According to r2SCAN, Cu2CdSnTe4 in I-42m has a density of 5.96 g/cm3, an energy above the convex hull of competing phases of 10 meV per atom and an E_coh per atom of 2.92 eV per atom. In experiments on it, the density is 6.1318 g/cm³ (tetragonal, calculated from lattice parameters, X-ray diffraction).

According to r2SCAN+rVV10, Hg₄MgTe₅ in I4̄m2, tetragonal has a density of 7.06 g/cm3, an energy above the convex hull of competing phases of 7 meV per atom and an E_coh per atom of 2.06 eV per atom.

According to r2SCAN, Ti₂AlO₅ in C2/m, monoclinic has a density of 3.88 g/cm3, an energy above the convex hull of competing phases of 27 meV per atom, an E_coh per atom of 6.65 eV per atom and a Fermi-level density of states of 0.19 per eV per atom.

According to r2SCAN, CaLa3Si8 in P-4m2 has a density of 4.36 g/cm3, an energy above the convex hull of competing phases of 3 meV per atom, an E_coh per atom of 4.90 eV per atom and a Fermi-level density of states of 0.38 per eV per atom.

At the r2SCAN level, AlTa2O6 in P21/c shows a density of 8.33 g/cm3, an energy above the convex hull of competing phases of 33 meV per atom and an E_coh per atom of 7.13 eV per atom.

According to r2SCAN, Pt₂ThLi₂ in R3̄m, rhombohedral has a density of 11.47 g/cm3, an energy above the convex hull of competing phases of -24 meV per atom, an E_coh per atom of 4.98 eV per atom and a Fermi-level density of states of 0.40 per eV per atom.

According to r2SCAN, Ga₃Ca₄Si in Pmm2, orthorhombic has a density of 3.23 g/cm3, an energy above the convex hull of competing phases of 10 meV per atom, an E_coh per atom of 3.26 eV per atom and a Fermi-level density of states of 0.55 per eV per atom.

According to r2SCAN+rVV10, ZnCu₂SiSeS₃ in P1, triclinic has a density of 4.45 g/cm3, an energy above the convex hull of competing phases of 4 meV per atom and an E_coh per atom of 3.96 eV per atom.

According to r2SCAN+rVV10, Mo₆NdTe₄Se₄ in R3, rhombohedral (without spin polarization) has a density of 7.43 g/cm3 and a Fermi-level density of states of 0.606 per eV per atom.

According to r2SCAN, IrBi₆O₁₂ in R3̄, rhombohedral has a density of 9.44 g/cm3, an energy above the convex hull of competing phases of 17 meV per atom and an E_coh per atom of 4.07 eV per atom.

At the r2SCAN level, CaSrP₂ in P6̄2m, hexagonal shows a density of 3.00 g/cm3, an energy above the convex hull of competing phases of -4 meV per atom and an E_coh per atom of 3.93 eV per atom.

At the r2SCAN level, Ga₉Ni₂K in P6/mmm, hexagonal shows a density of 6.16 g/cm3, an energy above the convex hull of competing phases of 46 meV per atom, an E_coh per atom of 3.21 eV per atom and a Fermi-level density of states of 0.28 per eV per atom.